Relaxed structures from a DFT study of Zn on Si's site near the interface of amorphous SiO2 on amorphous InGaZnO4

They can include metastable forms and reference structures, such as a clean host or a free molecule. Learned potentials proposed many of the starting structures, and made any amorphous part.

A periodic cell (Ga40In40O300Si69Zn41, charge +1, net moment 1 μB), relaxed in HSE06:
490
Lattice="11 11 0 -11 11 0 0 0 26.3236" pbc="T T T"
O -6.303 10.21 0.045
O -6.518 14.936 0.008
Si 2.929 7.875 0.149
O -3.5 10.01 0.127
Si -1.814 10.079 0.126
Si 9.471 10.175 0.091
O -4.177 15.618 0.086
O 7.793 10.071 0.228
O -4.462 12.952 0.346
O -1.357 11.553 0.408
O 9.912 11.646 0.424
O 6.88 12.969 0.401
Zn -2.212 13.189 0.542
Zn -2.035 2.25 0.559
Zn 0.496 5.839 0.561
O 4.694 14.688 0.552
Zn 0.402 16.75 0.593
O 1.576 18.377 0.552
O 2.273 2.389 0.691
O 1.371 7.68 0.652
Ga -4.83 11.197 0.7
Ga 6.399 11.246 0.736
O 2.167 13.52 0.709
O -1.42 6.149 0.809
O 6.71 7.481 0.823
O -8.938 10.32 0.849
In -5.637 5.752 0.946
In 5.208 6.019 0.862
O 2.665 10.62 0.953
O -1.501 17.065 0.953
O -4.358 7.393 1.103
O -0.889 20.077 1.115
O 4.05 8.025 1.338
O -1.227 9.07 1.274
In -2.341 18.655 1.8
Ga 0.951 19.712 1.902
In -2.453 7.476 1.987
Zn 2.955 14.838 1.999
Zn 2.804 3.928 2.092
Ga 0.541 8.628 2.129
O -1.981 3.29 2.184
O 0.987 4.772 2.235
In -9.147 11.959 2.231
In 1.913 12.001 2.229
O -1.988 14.192 2.165
O 1.005 15.711 2.208
O 6.012 10.836 2.45
O -5.023 10.801 2.462
O 4.239 5.316 2.59
Zn 4.591 9.38 2.592
O 4.262 16.346 2.683
Zn -6.419 9.375 2.776
Ga -0.356 3.636 2.918
O -8.327 8.446 2.868
Ga -0.365 14.597 2.872
O -0.512 7.34 3.136
O 0.643 10.345 3.051
O -5.085 13.815 3.149
O -0.081 18.493 3.072
O 0.71 21.256 3.144
O 5.94 13.79 3.216
O 0.37 2 3.279
O 2.009 8.199 3.267
O -7.548 10.922 3.362
O 0.45 13.043 3.358
O 3.116 13.429 3.435
Zn -3.214 13.502 3.45
Zn 7.807 13.469 3.406
O 8.109 8.571 3.54
O 3.483 10.735 3.495
O -7.965 13.518 3.451
Zn 3.527 7.017 3.654
O -3.009 8.528 3.732
Zn 7.355 10.305 3.841
Ga -5.522 15.492 3.752
Ga 5.515 15.463 3.816
Zn 3.595 17.949 3.759
O -4.027 5.589 3.917
Zn -3.662 10.309 3.852
O -4.066 16.59 3.862
Zn 0.732 16.906 3.887
Zn 0.697 6.001 4.006
In 4.963 12.131 4.028
In -6.025 12.197 4.02
O 5.031 8.183 4.213
Ga -8.818 9.833 4.19
Ga 2.072 9.804 4.239
O -2.515 11.845 4.233
O 8.504 11.847 4.216
O -5.954 8.178 4.293
O -0.726 15.538 4.485
In -0.418 0.616 4.65
O -0.688 4.51 4.554
In -0.431 11.629 4.622
Zn 6.739 7.397 4.74
In -1.133 19.156 4.751
Zn -4.268 7.355 4.905
In -1.252 8.17 4.897
O 2.338 17.12 4.948
O 2.38 6.085 4.958
Ga -8.501 13.186 5.2
Ga 2.489 13.158 5.178
O -4.919 10.876 5.26
O 6.134 10.854 5.277
In -2.64 4.908 5.4
O -9.325 11.547 5.415
O 1.654 11.527 5.417
O -6.291 15.544 5.435
In -2.674 15.978 5.357
O 4.707 15.574 5.467
O -3.754 14.174 5.567
O 7.229 14.164 5.617
O -8.436 9 5.739
O -0.447 9.825 5.682
O -2.551 17.997 5.733
O -0.543 20.83 5.694
O 2.626 9.021 5.811
O -2.518 6.899 5.92
Zn 4.937 9.277 5.943
O -6.803 12.861 5.906
O 4.189 12.851 5.908
Zn -6 9.309 5.99
O 0.133 7.016 6.108
O 0.101 18.021 6.114
O 1.803 14.541 6.226
O -0.956 1.845 6.308
O 1.823 3.533 6.3
Ga 3.112 4.962 6.293
In 7.86 12.238 6.345
O -0.946 12.869 6.289
Zn -0.194 14.668 6.291
Ga 3.084 15.954 6.293
Zn -0.173 3.63 6.375
In -3.109 12.273 6.354
Ga 1.854 7.512 6.524
Ga 1.817 18.507 6.526
Ga -5.392 14.527 6.731
Ga 5.598 14.527 6.757
O -4.82 7.961 6.98
O 6.142 7.964 6.976
O -1.59 4.766 7.315
In -9.046 10.473 7.277
In 1.975 10.472 7.297
O -1.614 15.818 7.264
O -2.833 10.491 7.368
O 2.942 6.357 7.471
Ga -1.016 6.6 7.544
O 8.125 10.52 7.468
O 2.918 17.357 7.453
Zn -0.967 9.83 7.577
O -6.8 10.15 7.578
O 4.228 10.154 7.594
Ga -6.542 11.972 7.645
Ga 4.459 11.972 7.647
O -4.914 12.839 7.595
O 6.075 12.844 7.615
Ga -1.005 17.618 7.558
Zn -1.018 20.814 7.575
O -4.46 4.907 7.702
O -4.457 15.912 7.675
Ga -3.494 8.854 7.878
Ga 7.458 8.854 7.873
O -7.041 14.879 7.902
O 3.931 14.88 7.898
O -1.8 8.134 8.248
O 1.523 8.608 8.229
O -8.3 12.249 8.191
O 2.703 12.254 8.2
O -1.85 19.111 8.231
O 1.539 19.605 8.201
Zn -0.702 1.629 8.343
Zn -0.677 12.665 8.317
Zn -5.304 6.625 8.412
Zn 5.647 6.629 8.369
O -10.745 10.957 8.448
O -2.56 13.241 8.43
Ga 2.348 3.011 8.453
O 0.27 10.991 8.451
O 8.433 13.221 8.455
Ga 2.347 14.008 8.481
Ga -3.07 4.024 8.61
Ga -3.069 15.046 8.594
O 0.513 3.225 8.75
O 0.519 14.253 8.745
O 0.331 6.138 8.809
O 0.329 17.154 8.82
In 2.264 6.953 9.416
Ga -4.247 12.519 9.398
Ga 6.761 12.494 9.409
In 2.279 17.961 9.411
O -6.662 7.638 9.506
O 4.322 7.628 9.514
O 6.817 9.128 9.603
O -4.168 9.169 9.579
Ga -0.242 4.647 9.679
In -6.274 9.624 9.705
In 4.723 9.619 9.696
O -6.008 11.725 9.678
O 4.993 11.72 9.703
Ga -0.24 15.662 9.691
Zn -6.213 15.09 9.818
Zn 4.787 15.071 9.822
O -2.073 4.856 9.947
O -4.414 14.325 9.936
O 6.584 14.314 9.94
O -2.076 15.872 9.936
Zn 0.892 9.623 9.999
Zn 0.879 20.619 9.989
O -7.92 14.016 10.254
O 3.084 14.011 10.265
O -4.682 6.178 10.439
O -4.713 17.138 10.452
O 3.491 5.55 10.615
O 3.499 16.553 10.575
O -8.162 10.116 10.748
O 2.835 10.111 10.75
O 7.639 11.74 10.837
O -3.364 11.762 10.815
In 8.308 9.723 10.889
In -2.681 9.761 10.873
O 10.282 10.335 10.88
O -0.705 10.352 10.878
In -7.867 12.115 11.004
In 3.141 12.108 11.013
O 1.392 7.971 11.12
O 1.377 18.984 11.102
Ga -3.062 5.829 11.228
Ga -3.078 16.832 11.229
O 0.532 4.949 11.333
Ga -6.211 6.737 11.315
Ga 4.772 6.744 11.309
O 0.531 15.957 11.343
O -1.226 2.482 11.468
O -1.231 13.496 11.468
Zn 2.37 15.284 11.543
Zn 2.367 4.268 11.557
O -1.987 7.237 11.681
O -2.011 18.243 11.693
In -3.257 13.663 11.82
In 7.748 13.66 11.809
Ga -0.41 0.873 11.879
Ga -0.401 11.891 11.886
O 1.286 1.564 12.023
O 1.29 12.588 12.022
O -6.246 8.489 12.069
O 4.749 8.469 12.068
In 0.123 6.886 12.352
O -5.262 13.501 12.39
O 5.739 13.514 12.365
In 0.126 17.893 12.36
Zn -0.399 3.803 12.633
O -3.384 4.625 12.586
Zn -0.424 14.823 12.643
O -3.412 15.631 12.593
In -8.297 8.907 12.718
In 2.697 8.89 12.719
O -3.435 9.513 12.784
O 7.578 9.486 12.816
O -7.374 12.122 13.075
O 3.624 12.141 13.076
O 4.595 16.719 13.066
O 4.518 5.705 13.191
O -1.059 11.028 13.45
O 2.21 17.861 13.383
O 2.424 4.149 13.497
O 2.155 6.848 13.455
Zn -2.477 7.939 13.481
Ga -5.229 9.194 13.529
Ga 5.77 9.2 13.511
O 9.944 11.027 13.455
Si 5.135 12.547 13.542
O 2.489 15.181 13.477
Zn -2.488 18.898 13.529
Si -5.873 12.536 13.57
O -0.718 5.468 13.675
O -0.593 8.369 13.712
O 1.387 10.108 13.739
O -5.054 11.137 13.71
O 5.952 11.143 13.66
O -0.751 16.481 13.67
O -0.592 19.366 13.722
O -9.611 10.111 13.769
Zn -3.073 11.2 13.802
Zn 7.928 11.203 13.794
In -5.053 15.224 13.89
In 5.975 15.23 13.892
Si 3.151 16.638 13.893
In 1.936 2.023 14.032
Si 3.057 5.599 13.961
O -2.742 13.098 14.042
In 1.944 13.077 14.023
O 8.264 13.109 14.049
O -0.096 2.667 14.173
Si -0.136 9.855 14.152
O -0.108 13.68 14.171
Si -0.141 20.852 14.165
O -4.257 7.771 14.398
O 6.669 7.773 14.42
O -6.885 9.207 14.534
O 4.096 9.234 14.479
O 5.124 13.549 14.78
O -5.909 13.551 14.802
Si -1.485 2.541 15.002
Si -1.495 13.537 15.005
Si -1.185 5.447 15.207
Si -1.223 16.446 15.212
O -2.363 17.601 15.422
O -4.57 5.313 15.507
O -2.264 6.631 15.488
O -4.726 16.323 15.539
O 3.483 16.682 15.473
O -1.808 4.019 15.604
O 3.186 5.578 15.617
Si -3.917 6.735 15.62
O -1.862 15.012 15.583
Si -4.002 17.719 15.621
O -0.549 10.002 15.727
O -0.573 21.007 15.736
Si 4.086 9.702 16.037
O -8.818 13.031 16.015
O 2.102 13.008 16.003
O 0.15 5.708 16.128
Si -6.893 9.677 16.096
O 0.056 16.747 16.137
O -1.209 1.544 16.24
O 5.427 10.575 16.244
O -1.222 12.528 16.235
O -5.549 10.545 16.299
O -3.027 10.742 16.431
O 7.949 10.787 16.405
O -8.177 10.537 16.545
O 2.794 10.529 16.493
Si 9.554 11.003 16.648
Si -1.422 10.985 16.654
O -4.29 7.419 17.028
O 4.232 8.435 17.016
O 4.422 14.758 17.035
Si 3.65 16.151 16.995
Si 3.629 5.119 17.08
O 6.659 7.367 17.061
O -6.74 8.445 17.112
Si -4.403 11.161 17.218
Si 6.558 11.22 17.168
Si -8.452 12.014 17.18
Si 2.517 11.999 17.153
O -6.619 14.743 17.151
O -4.624 12.763 17.307
O 6.357 12.816 17.301
O 2.152 16.007 17.601
Si 0.63 16.538 17.617
Si 0.472 5.629 17.668
Si -5.67 7.505 17.868
Si 5.269 7.544 17.857
Si -5.92 13.511 17.936
Si 5.018 13.547 17.884
O 2.052 4.924 18.027
O 4.404 6.166 18.015
O 3.854 12.43 17.982
O 4.537 17.111 17.956
O -7.131 12.442 18.057
O -1.012 10.719 18.183
O 9.961 10.774 18.184
O -9.673 11.958 18.248
O 0.617 7.095 18.31
O 1.357 11.859 18.271
O 0.596 17.998 18.323
O -0.571 4.683 18.446
O -0.32 15.502 18.419
O -4.402 10.557 18.717
O 6.532 10.601 18.652
Si -0.042 0.717 19.045
Si -0.013 11.649 19.065
O -0.9 2.091 19.27
O -5.163 8.095 19.299
O 5.733 8.181 19.267
O -0.836 13.022 19.272
O -5.343 14.129 19.328
O 5.456 14.111 19.347
O 2.664 8.33 19.56
O 2.686 19.123 19.576
Si -0.628 3.609 19.68
Si 1.308 7.483 19.725
Si -0.558 14.544 19.69
Si 1.258 18.372 19.733
Si 2.063 4.613 19.798
Si 5.94 9.699 19.835
Si -5.023 9.62 19.87
O 3.403 3.911 20.15
O 0.903 3.608 20.207
O -6.554 9.994 20.249
O 4.449 10.108 20.34
O 1.731 6.055 20.401
O 3.219 14.884 20.45
O 0.293 10.945 20.48
O -10.709 11.037 20.459
O 1.516 16.999 20.532
O 0.749 14.494 20.62
Si -6.031 14.902 20.561
Si 4.814 14.854 20.611
O -1.771 15.113 20.604
O 0.302 19.387 20.552
O 0.305 8.31 20.665
O -1.678 4.154 20.777
O 5.363 5.441 20.772
Si -7.564 8.871 20.806
O 5.248 16.408 20.765
Si 3.448 8.956 20.861
O 6.899 9.871 21.105
Si 1.88 15.524 21.053
O -4.195 9.787 21.238
Si 0.734 20.753 21.324
Si 0.697 9.713 21.424
O 4.214 7.762 21.625
O -8.683 9.681 21.635
O -6.854 7.721 21.715
O 2.284 9.647 21.754
O -5.855 14.042 21.9
Si -5.944 6.421 22.004
Si 5.217 6.528 21.996
O 5.227 14.087 21.967
O 6.737 7.103 22.106
Si -2.056 14.969 22.183
O -4.437 6.9 22.308
Si -1.968 4.027 22.364
O -3.294 13.97 22.394
Si 6.969 10.431 22.626
O 7.783 14.06 22.633
O 1.984 15.663 22.649
O -2.052 8.072 22.83
O -0.094 9.81 22.81
Si -4.187 10.37 22.768
O 6.285 11.882 22.784
O -1.877 19.064 22.796
O 0.042 20.845 22.761
O 8.549 10.648 22.935
O -4.855 11.846 22.854
Si -4.731 13.444 22.885
O -2.374 16.419 22.856
Si 6.306 13.469 22.976
O -0.756 14.442 22.976
Si -2.984 17.917 23.034
O 2.557 2.877 23.129
O -0.589 3.568 23.062
O -2.331 5.469 23.085
O -2.608 10.619 23.099
Si -3.112 6.925 23.175
O 4.765 5.815 23.326
O 4.405 16.584 23.262
Si -1.394 20.51 23.358
Si -1.523 9.488 23.453
O 6.325 9.389 23.65
O -4.864 9.361 23.807
Si 2.982 16.015 23.846
O 2.888 3.192 24.374
O -5.029 14.016 24.369
O 5.898 13.87 24.493
Zn 3.783 5.003 24.642
Si -0.432 14.477 24.565
O -3.314 17.931 24.637
Si -0.218 3.546 24.652
O 3.043 14.664 24.743
O 2.376 17.247 24.709
O -3.485 6.975 24.756
O 0.744 13.405 24.846
O 0.614 2.175 24.938
O -1.358 9.392 25.048
O 3.013 11.951 25.047
O -1.258 20.515 24.96
O -8.216 8.937 25.08
O -8.146 11.652 25.073
O 0.504 4.86 25.203
O -0.147 15.964 25.167
O 3.077 9.07 25.348
O -1.899 14.211 25.274
O -1.681 3.44 25.381
Si 2.271 13.378 25.416
In 6.578 8.639 25.455
Si -8.879 13.033 25.454
In -2.398 5.38 25.591
In -4.853 8.45 25.628
In -2.368 16.296 25.616
Si 2.741 18.441 25.723
O 3.472 6.432 25.914
Si -7.905 10.285 25.925
Si 3.433 10.594 25.881
O 5.086 10.502 26.027
Si -5.062 14.318 25.956
Si 6.007 14.214 26.07
O -6.696 7.202 26.182
O -4.138 4.593 26.284

A periodic cell (Ga40In40O300Si69Zn41), relaxed in HSE06:
490
Lattice="11 11 0 -11 11 0 0 0 26.3236" pbc="T T T"
O -6.638 14.248 0.023
O -4.144 4.522 0.126
O -3.416 9.918 0.141
Si -1.733 10.041 0.094
Si 9.543 10.293 0.141
O -6.315 10.137 0.205
O -4.41 15.486 0.168
O 4.605 10.424 0.348
O -4.354 12.792 0.341
Zn -2.134 2.288 0.414
O 7.933 10.157 0.45
O -1.288 11.52 0.363
O 6.691 12.834 0.393
Zn 0.385 5.891 0.513
O 1.64 18.317 0.539
O 1.427 7.574 0.59
O 10.116 11.731 0.609
Zn -2.169 13.102 0.595
O 4.614 14.701 0.588
Zn 0.317 16.808 0.61
O 6.618 7.555 0.692
Ga 6.306 11.082 0.739
O 1.994 2.323 0.805
O -9.028 10.222 0.816
Ga -4.767 11.048 0.751
O 2.084 13.554 0.756
O -1.511 6.039 0.887
O 1.961 10.519 0.871
In -5.609 5.748 0.966
O -1.592 17.23 0.968
O -0.748 20.123 1.03
O -4.393 7.443 1.141
O -1.085 9.056 1.225
In 5.53 5.964 1.374
In -2.495 18.985 1.445
In -10.09 11.793 1.739
In -2.412 7.529 1.871
Ga 1.052 19.633 1.896
Ga 0.804 8.767 1.957
Zn 2.986 14.872 1.974
O -2.044 14.284 2.1
O -2.036 3.159 2.152
Zn 2.494 3.792 2.154
O 0.806 4.755 2.185
In 1.83 12.067 2.244
O 0.935 15.724 2.186
O 3.885 5.281 2.441
Zn 4.466 9.486 2.507
O -4.907 10.728 2.52
O 6.039 10.812 2.529
O 4.261 16.413 2.707
O 2.599 8.511 2.829
Zn -6.406 9.422 2.773
Ga -0.485 3.626 2.921
O -8.249 8.525 2.857
Ga -0.418 14.617 2.864
O -0.141 7.474 3.114
O -5.133 13.726 3.114
O 0.072 18.495 3.078
O 0.647 10.259 3.209
O 5.897 13.827 3.227
O 0.65 21.251 3.151
O 0.411 2.055 3.323
O 0.307 13.007 3.285
O -4.616 16.539 3.272
O 8.125 8.612 3.355
O -7.455 11.011 3.415
O 3.435 10.97 3.359
Zn 7.745 13.441 3.396
Zn -3.254 13.603 3.432
O 3.017 13.562 3.468
Zn 3.507 6.99 3.645
O -2.89 8.506 3.646
O -7.736 14.027 3.733
Ga -6.04 15.243 3.683
Zn -3.511 10.301 3.845
Ga 5.489 15.503 3.83
Zn 3.614 18.02 3.788
O -4.031 5.587 3.943
Zn 0.692 5.915 3.942
Zn 7.399 10.308 3.859
Zn 0.762 16.87 3.862
In 5.01 12.147 4.037
O 5.03 8.222 4.073
Ga -8.784 10.006 4.133
In -5.899 12.108 4.1
Zn 6.702 7.269 4.203
Ga 2.19 9.861 4.17
O -2.498 11.925 4.203
O -5.903 8.214 4.341
O 8.509 11.879 4.254
O -0.749 15.521 4.5
O -0.723 4.513 4.561
In -1.18 19.099 4.616
In -0.408 0.644 4.713
In -0.422 11.63 4.657
Zn -4.19 7.387 4.84
In -1.122 8.17 4.803
O 2.354 6.118 4.92
O 2.338 17.154 4.952
Ga -8.436 13.211 5.205
Ga 2.527 13.199 5.206
O -4.732 10.849 5.34
O 6.158 10.846 5.306
O -2.756 17.891 5.313
In -2.668 4.927 5.441
O -9.322 11.608 5.421
O 1.674 11.568 5.427
O -3.753 14.189 5.5
O 4.71 15.596 5.491
O -6.234 15.661 5.485
In -2.687 15.927 5.497
O 7.222 14.165 5.634
O -0.751 20.813 5.607
O 2.571 9.009 5.715
O -8.551 9.062 5.679
O -0.696 9.889 5.742
O -2.459 6.94 5.859
Zn 5.094 9.224 5.935
O -6.744 12.848 5.942
O 4.227 12.862 5.907
Zn -5.904 9.303 6.02
O 0.144 7.041 6.12
O 0.033 18.05 6.104
O -0.943 1.878 6.336
Ga 3.12 4.99 6.273
In -3.093 12.239 6.336
O -0.944 12.892 6.305
O 1.827 14.565 6.275
Zn -0.163 14.678 6.282
Ga 3.098 15.993 6.309
O 1.859 3.545 6.368
Zn -0.156 3.661 6.401
In 7.878 12.249 6.369
Ga 1.848 7.534 6.544
Ga 1.784 18.534 6.452
Ga -5.389 14.543 6.743
Ga 5.607 14.535 6.768
O -4.755 7.976 7.03
O 6.161 7.981 7.065
O -1.58 4.794 7.325
In -8.991 10.477 7.276
In 2.011 10.484 7.272
O -1.541 15.862 7.288
O 2.888 17.412 7.427
O 2.942 6.367 7.452
Ga -1.022 6.637 7.53
O 4.231 10.131 7.544
Zn -1.011 20.811 7.515
Zn -0.995 9.869 7.65
O -6.771 10.146 7.556
O -2.879 10.615 7.647
O 8.124 10.569 7.572
Ga 4.5 11.943 7.64
O -4.848 12.864 7.579
O 6.092 12.851 7.63
O -4.356 15.91 7.627
O -4.428 4.915 7.707
Ga -6.48 11.973 7.688
Ga -0.884 17.616 7.652
Ga 7.468 8.888 7.92
O -6.98 14.884 7.92
O 3.956 14.923 7.912
Ga -3.48 8.896 7.952
O -1.846 19.089 8.137
O 1.572 8.622 8.204
O -8.256 12.247 8.216
O 2.751 12.264 8.192
O 1.523 19.608 8.19
O -1.793 8.153 8.279
Zn -0.636 12.67 8.318
Zn -0.678 1.633 8.362
Ga 2.372 3.022 8.421
Zn -5.241 6.637 8.441
Zn 5.713 6.626 8.406
O -10.732 10.953 8.386
O 0.322 11.001 8.439
O 8.457 13.232 8.472
O -2.497 13.271 8.457
Ga 2.389 14.017 8.482
Ga -3.056 4.026 8.632
Ga -3.054 15.042 8.645
O 0.53 3.234 8.761
O 0.338 6.159 8.798
O 0.56 14.242 8.774
O 0.388 17.135 8.896
In 2.279 6.951 9.416
Ga -4.13 12.471 9.364
Ga 6.797 12.479 9.41
In 2.322 17.988 9.398
O -6.631 7.636 9.505
O 4.33 7.62 9.521
O -5.927 11.708 9.639
Ga -0.232 4.668 9.672
O -4.155 9.092 9.671
O 6.848 9.102 9.659
In -6.236 9.617 9.728
In 4.745 9.597 9.704
O 5.029 11.684 9.687
Ga -0.209 15.621 9.736
Zn -6.19 15.055 9.84
Zn 4.821 15.092 9.836
O -4.381 14.299 9.922
O -2.041 15.902 9.941
O -2.062 4.873 9.956
Zn 0.93 9.633 9.991
O 6.603 14.302 9.951
Zn 0.894 20.621 9.963
O -7.905 14.014 10.237
O 3.131 14.011 10.268
O -4.695 17.128 10.422
O -4.684 6.14 10.458
O 3.496 5.541 10.582
O 3.506 16.562 10.58
O -8.129 10.12 10.719
O 2.855 10.114 10.753
O -0.681 10.36 10.835
O 10.307 10.363 10.839
O -3.313 11.739 10.843
In -2.637 9.712 10.916
In 8.342 9.728 10.92
O 7.657 11.738 10.856
In -7.858 12.117 10.969
In 3.174 12.108 11.006
O 1.395 7.985 11.102
O 1.408 19 11.104
Ga -3.053 5.827 11.248
Ga -3.06 16.853 11.228
O 0.53 4.957 11.334
Ga -6.203 6.728 11.336
Ga 4.784 6.725 11.312
O -1.206 13.526 11.438
O 0.564 15.946 11.373
O -1.222 2.504 11.466
Zn 2.363 4.271 11.526
Zn 2.403 15.274 11.551
O -1.989 7.24 11.7
O -1.991 18.268 11.672
Ga -0.387 11.907 11.834
In -3.24 13.671 11.802
In 7.751 13.654 11.825
Ga -0.404 0.894 11.861
O 1.296 1.575 11.984
O 1.31 12.587 11.998
O -6.241 8.484 12.08
O 4.766 8.476 12.059
O -5.247 13.503 12.35
In 0.151 6.887 12.358
O 5.742 13.502 12.38
In 0.162 17.892 12.351
Zn -0.424 3.83 12.649
O -3.368 4.62 12.606
O -3.389 15.637 12.573
In -8.28 8.909 12.731
In 2.709 8.909 12.731
Zn -0.412 14.824 12.66
O -3.401 9.485 12.825
O 7.602 9.486 12.838
O -7.356 12.133 13.032
O 4.589 5.706 13.083
O 3.633 12.121 13.076
O 4.61 16.7 13.071
O 2.214 6.856 13.385
O -1.046 11.048 13.388
O 9.954 11.024 13.418
O 2.234 17.852 13.392
O 2.479 4.17 13.459
Zn -2.462 7.895 13.538
Ga -5.216 9.195 13.539
Ga 5.784 9.176 13.517
Si -5.853 12.537 13.529
O 2.503 15.165 13.482
Zn -2.454 18.894 13.529
Si 5.141 12.529 13.556
O -0.673 5.48 13.709
O -0.572 8.382 13.677
O -9.597 10.124 13.75
O -5.039 11.133 13.665
O 5.95 11.123 13.671
Zn -3.062 11.224 13.724
O -0.753 16.494 13.652
O -0.56 19.37 13.694
O 1.385 10.125 13.773
Zn 7.929 11.195 13.797
Si 3.139 5.621 13.897
In -5.02 15.221 13.894
In 5.991 15.211 13.917
Si 3.167 16.619 13.9
In 1.945 2.055 13.97
In 1.945 13.044 14.014
O -2.727 13.108 14.026
O 8.258 13.088 14.042
Si -0.157 9.874 14.131
Si -0.128 20.861 14.14
O -0.109 2.655 14.165
O -0.095 13.671 14.171
O 6.703 7.74 14.388
O -4.304 7.759 14.407
O 4.121 9.183 14.505
O -6.861 9.24 14.55
O -5.846 13.532 14.772
O 5.131 13.531 14.795
Si -1.494 2.528 15.003
Si -1.486 13.537 15.002
Si -1.188 5.443 15.237
Si -1.195 16.452 15.203
O -2.299 6.632 15.413
O -2.3 17.634 15.439
O -4.597 5.307 15.535
O 3.42 5.657 15.491
O -4.6 16.295 15.523
O 3.505 16.653 15.478
O -1.848 4.009 15.571
Si -3.942 6.73 15.623
O -1.837 15.019 15.572
Si -3.949 17.719 15.615
O -0.704 9.997 15.668
O -0.591 21.002 15.7
O -8.785 13.021 15.923
O 2.122 12.989 15.992
Si -6.886 9.725 16.11
Si 4.102 9.66 16.064
O 0.114 16.719 16.096
O -1.248 1.516 16.237
O 0.048 5.706 16.232
O -1.232 12.52 16.227
O 5.432 10.55 16.268
O -5.606 10.684 16.339
O -8.219 10.517 16.533
O 2.802 10.502 16.469
O 7.934 10.735 16.455
O -3.105 10.835 16.588
Si 9.54 10.969 16.649
Si -1.487 10.988 16.671
Si 3.611 5.134 17.014
O -4.27 7.416 17.044
O 6.689 7.403 17.028
O -6.608 14.744 17.033
Si 3.682 16.137 17.006
O 4.241 8.432 17.091
O -6.689 8.496 17.126
Si -8.508 12.017 17.113
Si 2.539 11.969 17.133
O 4.463 14.751 17.078
Si 6.55 11.173 17.223
Si -4.494 11.247 17.344
O 6.374 12.775 17.34
O -4.716 12.839 17.568
O 2.182 16.005 17.608
Si 0.655 16.511 17.588
O 2.134 4.975 17.68
Si 0.58 5.41 17.713
Si -5.654 7.514 17.876
Si 5.305 7.492 17.858
Si 5.036 13.515 17.912
O 4.508 6.1 17.965
O 3.866 12.405 17.968
Si -6.101 13.583 18.003
O 4.542 17.129 17.954
O -9.784 11.982 18.092
O -7.257 12.458 18.063
O -0.972 10.659 18.156
O 9.951 10.678 18.173
O 1.387 11.819 18.25
O 0.551 17.962 18.307
O -0.346 4.299 18.441
O -0.281 15.45 18.365
O 0.433 6.779 18.558
O 6.474 10.56 18.719
O -4.55 10.557 18.806
Si -0.025 0.611 19.014
Si 0.009 11.614 19.022
O -0.831 12.981 19.159
O -5.185 8.062 19.332
O 5.779 8.096 19.292
O -0.898 1.905 19.42
O 5.449 14.033 19.396
O -5.863 14.262 19.463
Si -0.516 14.476 19.621
O 2.59 19.058 19.618
Si 1.161 18.303 19.748
Si -0.601 3.434 19.776
O 2.512 7.838 19.764
Si 5.762 9.643 19.831
Si -5.113 9.571 19.942
Si 1.018 7.245 19.967
O 4.17 9.923 20.034
O -10.478 10.876 20.322
O -6.648 9.882 20.371
O 3.245 14.978 20.424
O 0.297 11.007 20.48
O -1.739 15.01 20.524
O 1.386 16.922 20.534
O 0.777 3.422 20.638
O 0.096 8.4 20.597
O 0.784 14.39 20.569
O 0.184 19.278 20.593
O -1.815 4.024 20.68
Si 4.82 14.774 20.666
Si 3.307 8.795 20.802
Si -6.289 15.028 20.791
O 3.151 4.401 20.879
Si -7.643 8.726 20.884
O 5.412 16.272 20.884
O 1.07 6.005 21.016
Si 1.856 15.474 21.04
O -5.545 16.45 21.001
O -4.258 9.714 21.294
O 6.429 9.885 21.266
Si 0.686 20.644 21.325
Si 1.642 4.545 21.361
Si 0.611 9.723 21.384
O -6.913 7.536 21.704
O 4.278 7.829 21.672
O 2.194 9.549 21.698
O -8.776 9.438 21.789
Si 5.354 6.684 22.04
O 5.063 13.91 22.005
Si -5.93 6.313 22.07
O -5.993 14.07 22.055
Si -2.069 14.931 22.091
O 6.862 7.272 22.165
Si -2.123 3.91 22.274
O -3.366 13.994 22.273
O -4.514 6.942 22.483
O 7.616 13.955 22.526
O 1.943 15.587 22.639
O -2.305 16.438 22.605
O -0.153 20.967 22.635
O -2.082 8.015 22.845
O -0.156 9.847 22.778
Si -4.237 10.336 22.802
Si 6.662 10.319 22.815
O -4.877 11.832 22.785
Si -4.752 13.422 22.844
O -0.716 3.447 22.915
O -2.413 5.385 22.912
O 8.273 10.434 22.933
O 1.657 4.391 23.014
O -0.845 14.388 22.994
O -2.663 10.563 23.143
O 6.113 11.812 23.084
Si 6.18 13.413 23.06
Si -2.884 17.843 23.082
O -1.765 18.988 23.146
Si -3.098 6.825 23.212
O 4.377 16.464 23.288
Si -1.551 9.437 23.438
Si 9.518 9.565 23.41
O 4.933 6.187 23.546
Si 2.923 15.975 23.844
Zn 3.219 5.375 23.902
O -4.951 9.419 23.902
O 6.051 9.356 23.943
Si 0.367 3.837 24.032
O -4.909 13.956 24.364
O 5.805 13.981 24.528
O 1.094 2.499 24.624
O 2.141 6.666 24.633
Si -0.535 14.466 24.584
O 2.328 17.269 24.627
O -3.422 17.6 24.606
O -3.369 6.828 24.815
O 2.933 14.661 24.79
O 9.831 9.906 24.945
O 0.641 13.405 24.895
O -1.314 9.341 25.021
O -2.044 3.16 25.142
O 0.019 4.948 25.118
In 5.748 7.715 25.053
O -8.163 8.939 25.092
O 2.861 9.171 25.21
O -8.033 11.703 25.238
O 2.908 11.951 25.176
O -7.528 14.371 25.219
O -0.273 15.946 25.213
O -2.003 14.175 25.308
Si 2.168 13.388 25.469
In -2.285 5.081 25.585
In -4.779 8.321 25.593
Si -8.663 13.156 25.56
Si 2.774 18.412 25.673
Si 2.616 7.648 25.768
In -2.467 16.179 25.822
Si -5.01 14.085 25.933
Si -7.876 10.261 25.994
Si 3.087 10.557 26.027
O -6.664 7.117 26.085
Si 5.948 14.187 26.131
O 4.122 7.143 26.301
